compound  space group  system  theory  remark  result
IrRh6Co7  No. 156  -  DFT-PBEsol  -  compression modulus 261 GPa
Cu4PbGeS4Se2  No. 8  -  DFT-PBEsol  -  average volume per atom 20.2 Å3/atom
NaIn2GaI4  No. 10  neutral antisite sodium on the gallium sublattice, 32-atom simulation cell, with respect to the elemental phases  PET-OMat-S (machine-learned potential)  -  defect formation energy -1.82 eV
ordered Sr0.5Ca1.5ScAg4Ge3  No. 42  -  PET-MAD-S 1.6 (machine-learned potential)  -  average volume per atom 21.5 Å3/atom
La5RuSn2  -  (010)-oriented slab, approximately 12 Å thick, indexed in the unit cell of the ordered structure  DFT-PBEsol  -  density of states within about 0.2 eV of the Fermi energy 0.981 states/eV per atom
Hf2ZrNbN4  No. 119  -  DFT-PBEsol  -  average volume per atom 11.3 Å3/atom
CeAu4Zn2(1 0 0) surface  No. 139  10.4 Å thick layer  rVV10  -  work function Φ 4.77 eV
ordered K0.4Li0.6I  No. 12  -  B1WC  -  theoretical widest DOS gap near the Fermi level E_F 4.890 eV; theoretical electronic gap between occupied and empty levels 4.890 eV
Pt4CuAl3  No. 69  -  DFT-PBEsol  doubtful: it relaxed to a cell whose proportions differ from the given one's by over 8%  theoretical bandgap 0.00 eV
TiRuFeAl  No. 216  copper-on-ruthenium substitution, 1 of 8 replaced  SevenNet-0 (machine-learned potential)  -  substitutional energy 1.09 eV
HfTi4N  No. 2  -  DFT-HSE06  -  density of states within about 0.4 eV of the Fermi energy 0.502 states/eV per atom
La2BiTe  No. 141  -  PET-MAD-S 1.6 (machine-learned potential)  -  compression modulus 48 GPa
Al2B4SbAs5  Cm  -  DFT-HSE06  -  theoretical bandgap 0.00 eV
Sr2CuO2BrI  No. 107  -  SevenNet-0 (machine-learned potential)  doubtful: it relaxed to a cell whose proportions differ from the given one's by over 8%  average volume per atom 24.5 Å3/atom
Ga5Al2As5Sb2  Cm  neutral Sb vacancy (next to 4 Ga), 42-atom cell  DFT-HSE06  doubtful  total magnetic moment per cell 1 μ_B
Cs4AuHCl2  No. 10  bromine-on-chlorine substitution (site 1 of 2), 1 of 8 replaced  HISS  -  theoretical widest DOS gap near the Fermi level E_F 3.619 eV; theoretical electronic gap between occupied and empty levels 3.619 eV